Simulation summary

CsCr$_4$VSe$_8$ [P-1, No. 2] / r²SCAN / quadrupole coupling size (V): 8.00 MHz / highest NQR line (V): 1.69 MHz
Mg$_3$In$_{13}$ [Amm2, No. 38] / r²SCAN / energy above hull: 29 meV/atom
MgPtTaO$_6$ [P4$_2$nm, No. 102] / r²SCAN / rms displacement along one axis at 298 K (Mg): 0.072 Å / rms displacement along one axis at 298 K (Pt): 0.050 Å / rms displacement along one axis at 298 K (Ta): 0.065 Å / rms displacement along one axis at 298 K (O): 0.075 Å
Pd$_4$Au [Immm, No. 71] / r²SCAN / spin wave stiffness: 760 meV Å² / exchange stiffness: 5.3 pJ/m
Cu$_2$PtGa [P2$_1$/m, No. 11] / r²SCAN / field gradient Vzz (Pt): -7.17 ×10²¹ V/m² / field gradient's asymmetry (Pt): 0.54
BaCa2Cu [P4/mmm] / r²SCAN / states at the Fermi level per eV per atom of its element (Ba 5d): 0.61 / states at the Fermi level per eV per atom of its element (Ca 3d): 0.40 / states at the Fermi level per eV per atom of its element (Cu 3d): 0.040
BaSr$_2$Au [R3m, No. 160], 197Au Mössbauer spectrum / r²SCAN / quadrupole splitting (Au): 0.09 mm/s / field gradient Vzz (Au): 0.85 ×10²¹ V/m² / field gradient's asymmetry (Au): 0.00
C [Fd-3m], B on C's site, in the growth that favours it most / r2SCAN with HSE06 band edges / formation energy with Fermi level in mid gap: -0.37 eV
Nb$_3$Sn deposited on Cd$_2$SeTe (001) / r2SCAN with HSE06 band edges (remark: this method failed its lab check) / electron barrier: 0.18 eV / hole barrier: 0.92 eV
a-O-In-Ga-Zn (14.3 at.% In, 14.3 at.% Ga and 14.3 at.% Zn, balance O), gallium-site selenium / HSE06 (remark: this method failed its lab check; a learned potential made the glass) / standard deviation over sites of the transition level above valence band (+3/+2): 0.41 eV / standard deviation over sites of the transition level above valence band (+3/+1): 0.24 eV
MgSiP$_2$ [Pna2$_1$, No. 33] / r2SCAN + SOC / undoped carriers of each sign (900 K): 3.8e+14 per cm³
CrNi$_{15}$Al$_4$ [P4/mmm, No. 123] / r2SCAN + SOC / orbital moments (spins along c, Cr): 0.002 μB / orbital moments (spins along a, Cr): -0.003 μB
IrAgGa$_4$ [Cmmm, No. 65] / r²SCAN / field gradient Vzz (Ir): 11.0 ×10²¹ V/m² / field gradient's asymmetry (Ir): 0.72 / quadrupole coupling size (Ir): 216 MHz / highest NQR line (Ir): 117 MHz
Ga$_{0.375}$Al$_{0.625}$N/AlN heterojunction, strained to AlN (0001) / HSE06 + SOC (remark: this method failed a lab check: barrier for holes) / hole barrier from the first layer into the second: 0.233 eV
BaCaMgP$_2$ [Cmc2$_1$, No. 36] / HSE06 + SOC / undoped Seebeck coefficient (600 K): -283 μV/K
La$_2$Ir$_4$AuAs$_3$ [P-4m2, No. 115], 197Au Mössbauer spectrum / r²SCAN / quadrupole splitting (Au): -0.06 mm/s / field gradient Vzz (Au): -0.59 ×10²¹ V/m² / field gradient's asymmetry (Au): 0.00